Simulation summary

Task: estimate the r2SCAN result for interstitial Ir (Irᵢ) diffusion in tantalum (space group Im3̄m) (remark: this method missed its lab check).
Answer: highest saddle-point energy relative to the substitutional solute 4.65 eV